Simulation summary

Calculations on the transition state of the gas-phase reaction Hf(N(CH3)2)4 + Si(NH2)4 → Hf(NHSi(NH2)3)(N(CH3)2)3 + HN(CH3)2 (singlet path; second reactant: a molecular model of an amino group; surface modeled: silicon nitride) with ωB97X-D3(BJ) (remark: another of the model's groups binds in the highest saddle, which may lie too low) yield a forming H–N bond length of 1.41 Å and a BO_Mayer(H–N) of the forming bond of 0.33.